With RPBE, we obtain for the (110) surface of Cu2Cd4ZnInS8 (space group P-42m) (slab: large) an adsorption energy of COOH by RPBE of -0.81 eV, an adsorption energy of HCOO by RPBE of -0.21 eV and an adsorption energy of COOH less that of HCOO by RPBE of -0.59 eV. Calculations on the (111) surface of half-Heusler NiZnSb with RPBE yield an adsorption energy of COOH by RPBE of -0.80 eV, an adsorption energy of HCOO by RPBE of -1.35 eV and an adsorption energy of COOH less that of HCOO by RPBE of 0.55 eV. Calculations on the (110) surface of FeCoAlGe (space group F-43m) (slab: large) with RPBE yield an adsorption energy of COOH by RPBE of -1.02 eV, an adsorption energy of HCOO by RPBE of -1.34 eV and an adsorption energy of COOH less that of HCOO by RPBE of 0.32 eV. With RPBE, we obtain for the (001) surface of Fe5Al2Ge (space group P4/nmm) (slab: large) an adsorption energy of COOH by RPBE of 0.30 eV. Calculations on the (100) surface of alpha-PdBi2 (space group C2/m) with RPBE yield an adsorption energy of COOH by RPBE of 0.35 eV, an adsorption energy of HCOO by RPBE of -0.40 eV and an adsorption energy of COOH less that of HCOO by RPBE of 0.75 eV. With RPBE, we obtain for the (111) surface of Ni2P (space group Fm-3m) (slab: large) an adsorption energy of COOH by RPBE of -0.11 eV, an adsorption energy of HCOO by RPBE of -0.82 eV and an adsorption energy of COOH less that of HCOO by RPBE of 0.71 eV. Calculations on the (111) surface of Pd4InBi7 (space group P-43m) with RPBE yield an adsorption energy of COOH by RPBE of 0.10 eV, an adsorption energy of HCOO by RPBE of -0.76 eV and an adsorption energy of COOH less that of HCOO by RPBE of 0.87 eV. With RPBE, we obtain for the (110) surface of FeCoSn4 (space group I422) an adsorption energy of COOH by RPBE of 0.13 eV, an adsorption energy of HCOO by RPBE of -0.73 eV and an adsorption energy of COOH less that of HCOO by RPBE of 0.85 eV. Calculations on the (001) surface of Rb4Fe16GeAsTe14 (space group Cm) (slab: large) with RPBE yield an adsorption energy of COOH by RPBE of -0.27 eV, an adsorption energy of HCOO by RPBE of -0.57 eV and an adsorption energy of COOH less that of HCOO by RPBE of 0.30 eV. Calculations on the (0001) surface of CuAu8As (space group P-31m) with RPBE (remark: relaxed again to a volume 9% larger than its try's) yield an adsorption energy of COOH by RPBE of 0.12 eV, an adsorption energy of HCOO by RPBE of 0.15 eV and an adsorption energy of COOH less that of HCOO by RPBE of -0.04 eV. With RPBE, we obtain for the (001) surface of ReAuAlSi (space group P4/nmm) (slab: large) an adsorption energy of COOH by RPBE of 0.13 eV, an adsorption energy of HCOO by RPBE of -0.38 eV and an adsorption energy of COOH less that of HCOO by RPBE of 0.52 eV. With RPBE, we obtain for the (001) surface of Ni12Au7Ga4 (space group C2/m) an adsorption energy of COOH by RPBE of -0.47 eV, an adsorption energy of HCOO by RPBE of -0.26 eV and an adsorption energy of COOH less that of HCOO by RPBE of -0.21 eV. With RPBE, we obtain for the (001) surface of Ta2WAu (space group P4/nmm) (slab: large) an adsorption energy of COOH by RPBE of 0.09 eV, an adsorption energy of HCOO by RPBE of -0.33 eV and an adsorption energy of COOH less that of HCOO by RPBE of 0.43 eV. Calculations on the (001) surface of Co4BeGeB2 (space group I4/mcm) (slab: large) with RPBE yield an adsorption energy of COOH by RPBE of -0.53 eV, an adsorption energy of HCOO by RPBE of -0.77 eV and an adsorption energy of COOH less that of HCOO by RPBE of 0.24 eV. With RPBE, we obtain for the (100) surface of Ni4AgBi5 (space group Cmcm) (slab: large) (remark: relaxed again to a volume 8% larger than its try's) an adsorption energy of COOH by RPBE of -0.39 eV, an adsorption energy of HCOO by RPBE of -0.93 eV and an adsorption energy of COOH less that of HCOO by RPBE of 0.55 eV. With RPBE, we obtain for the (010) surface of Ni34Zn12N11 (space group Cmmm) an adsorption energy of COOH by RPBE of -0.59 eV, an adsorption energy of HCOO by RPBE of -1.05 eV and an adsorption energy of COOH less that of HCOO by RPBE of 0.47 eV.